First-principles data

Au7In2Ga2 in C2/m (at 10 GPa) was studied in PBEsol (remark: doubtful: the cell's symmetry or starting geometry may have kept it from a lower structure), where its unit-cell parameter a equals 11.99 Å, its unit-cell parameter b equals 8.661 Å, its lattice constant c equals 4.031 Å, its calculated density equals 14.77 g/cc, its average nearest-neighbor distance equals 2.574 Å and its minimum first-shell coordination distance d_min of Au equals 2.505 Å. orthorhombic strontium tin arsenide Sr2SnAs2 in Immm, #71 was studied in PBEsol, where its cell volume per atom equals 26.9 Å³ per atom. Within PBEsol, orthorhombic nickel palladium lead oxide NiPdPb2O8 in Imm2, #44 (remark: doubtful: the average over energy may be far from the value at the Fermi level itself, and can even change the other way) is found to have a mean density of states in a window of roughly ±0.4 eV centred on EF of 0.550 states/eV per atom. Within LDA, tetragonal intermetallic Ti2FePt in P4/mmm, #123 is found to have a ΔHf of -0.68 eV atom⁻¹. Within DD-r2SCANH, hexagonal silver aluminum oxide AgAlO2 in P6_3/mmc, #194 (+1.2% biaxial strain in the (11-20) plane) is found to have an energy at which optical absorption first reaches 10 per micrometre of 4.820 eV, a 589 nm reflectivity of 13.52 %, an index of refraction at 589 nm of 2.163, an absorption index k at 589 nm of 0.000, an index of refraction at 193 nm of 1.540 and an absorption index k at 193 nm of 1.803. hexagonal scandium copper silver oxide Sc2CuAgO4 in P-6m2, #187 was studied in PBEsol, where its ΔHf equals -2.39 eV atom⁻¹. Within PET-MAD-S 1.6 (machine-learned potential), trigonal ordered AlP0.5Sb0.5 in P3m1, #156 is found to have a modulus of rigidity (Hill average) of 34.04 GPa, a modulus of elasticity (Hill average) of 86.66 GPa, an elastic stiffness coefficient c11 of 108.5 GPa, an elastic stiffness coefficient c12 of 43.11 GPa, an elastic stiffness coefficient c13 of 32.79 GPa and an elastic stiffness coefficient c33 of 139.1 GPa. rhombohedral Ge5Si8C in R3m, #160 (-3% biaxial strain in the (0001) plane) was studied in r2SCAN, where its out-of-plane strain ε⊥ for the (0001) orientation equals 1.234 %. Within r2SCAN+rVV10, orthorhombic intermetallic NbNi2Al8 in Immm, #71 (+3% biaxial strain in the (100) plane) is found to have a computed band-gap energy of 0.00 eV. hexagonal intermetallic WCu5 in P-62m, #189 was studied in optB88-vdW, where its mean density of states in a window of roughly ±0.2 eV centred on EF equals 0.417 states/eV per atom. Within r2SCAN, Ta3W13 in Amm2 (+1% uniaxial strain along [010]) is found to have a unit-cell parameter a of 6.367 Å, a unit-cell parameter b of 9.123 Å, a lattice constant c of 9.010 Å, a calculated density of 18.61 g/cc, an average nearest-neighbor distance of 2.748 Å and a minimum first-shell coordination distance d_min of W of 2.724 Å. orthorhombic intermetallic Ti3Rh6SnPb2 in Immm, #71 was studied in PBEsol, where its Debye temperature from elastic wave velocities equals 332.2 K.